Computed values

[r2SCAN shifted to the HSE06 gap] Na2PdS2 (space group Cmc21): index of refraction for a-polarized light (589 nm) = 3.13, index of refraction for b-polarized light (589 nm) = 2.34, refractive index at 589 nm for light polarized along c = 2.57
[r2SCAN+rVV10 shifted to the HSE06 gap] Cs3Al2Bi3 (space group P21/m): refractive index n for 589 nm light polarised at 15° to the c axis = 3.51, refractive index n at 34° from [100] (λ = 589 nm) = 3.71, index of refraction for b-polarized light (589 nm) = 4.18